Simulation summary

According to PBE, the (110) surface of ScTaO4 (space group I41md) (7.1 Å film) (remark: doubtful: it includes the strain energy of another functional's geometry) has a surface formation energy of 1.0 J/m².